Calculated properties

compound & space group & theory & 300 K mean free path of conduction electrons [nm] \\
\hline
AlSiY & No. 187 & phonons alone in PBEsol, at 300 K & 27.0 \\